DFT results

monoclinic As$_2$Te$_3$, Br-for-Te substitution (BrTe), 4i site, CN = 3 (As), mean d = 2.80 Å
functional: HSE06
remark: this charge state isn't settled
distance from the Br atom to its nearest neighbour, As (charge +1): 2.71 Å
displacement of the Br atom from the lattice site (charge +1): 0.09 Å